crystal  system  functional  remark  NQCC C_Q for ¹⁷O [MHz]
reduced-density amorphous InGaZnO<sub>4</sub> (ρ = 5.53 g cm⁻³)  O atom (bonded to 1 In and 2 Ga at 1.82 to 2.15 Å), pristine, quenched model 6  HSE06 on r2SCAN geometries  such values missed their lab check; a learned potential made the glass  5.77
non-crystalline In–Ga–Zn oxide with [In]:[Ga]:[Zn] = 5:1:6  O atom (bonded to 1 In and 3 Zn; 3.35 Å from the defect) at interstitial H (charge +1; as a hydroxyl; nearest metals Zn at 2.4 Å, Zn at 2.4 Å, In at 2.5 Å, Zn at 2.8 Å and In at 2.9 Å)  HSE06 on r2SCAN geometries  such values missed their lab check; a learned potential made the glass  3.61